Computed values

Nb3CN2 [Cmc21] by optB88-vdW → near-Fermi-level density of states (DOS, window half-width ≈ 0.4 eV) 0.350 states/eV per atom
CaIr$_{2}$Zn$_{4}$ [I4/mmm], neutral Ir vacancy defect, 28-atom supercell by PBEsol → near-Fermi-level density of states (DOS, window half-width ≈ 0.4 eV) 0.540 states/eV per atom
SrY$_{3}$Zn$_{4}$ [P4/mmm], substitutional Zr on the Sr site, 1 in every 4 substituted by HISS → near-Fermi-level density of states (DOS, window half-width ≈ 0.4 eV) 0.554 states/eV per atom
Co$_{3}$PtSc$_{2}$ [R-3m], substitutional Zn on the Co site, 16.7% Zn-doped by TASK → near-Fermi-level density of states (DOS, window half-width ≈ 0.4 eV) 0.676 states/eV per atom, spin polarization near E$_{F}$ -34.16 %, M$_{tot}$ per cell 4.958 μ_B, largest atomic spin magnetic moment 1.674 μ_B
In$_{3}$MgPd$_{3}$ [R-3m], substitutional Pb on the In site, 1 in every 12 substituted by HSE06 → near-Fermi-level density of states (DOS, window half-width ≈ 0.4 eV) 0.339 states/eV per atom
Ba$_{3}$GaInSn$_{2}$ [Imm2] by MS0 → near-Fermi-level density of states (DOS, window half-width ≈ 0.4 eV) 0.394 states/eV per atom
Heusler Co$_{2}$GeMn, substitutional Zn on the Mn site, 1 in every 8 substituted by LDA → near-Fermi-level density of states (DOS, window half-width ≈ 0.4 eV) 0.503 states/eV per atom, spin polarization near E$_{F}$ 31.36 %, M$_{tot}$ per cell 34.98 μ_B, largest atomic spin magnetic moment 2.888 μ_B
NiAl7 [Fm-3m], Co substituting for Ni, 1 in 4 by r2SCAN (remark: doubtful) → near-Fermi-level density of states (DOS, window half-width ≈ 0.4 eV) 0.428 states/eV per atom
ordered Sn$_{0.125}$Ge$_{0.875}$ [R3], substitutional As on the Ge site (site 1 of 3), 1 in every 28 substituted by r2SCAN → near-Fermi-level density of states (DOS, window half-width ≈ 0.4 eV) 0.234 states/eV per atom
Hf$_{3}$S$_{5}$Te [P3m1], substitutional As on the S site (site 3 of 5), 1 in every 20 substituted by GAM → near-Fermi-level density of states (DOS, window half-width ≈ 0.4 eV) 0.200 states/eV per atom
Mn5Si3-type Si$_{3}$Y$_{5}$, substitutional Cr on the Y site (15-fold site), 1 in every 20 substituted by PBEsol → near-Fermi-level density of states (DOS, window half-width ≈ 0.4 eV) 0.664 states/eV per atom, spin polarization near E$_{F}$ 4.26 %, M$_{tot}$ per cell 2.845 μ_B, largest atomic spin magnetic moment 3.583 μ_B
Bi3Te4 [Cmmm] by SCAN → near-Fermi-level density of states (DOS, window half-width ≈ 0.4 eV) 0.371 states/eV per atom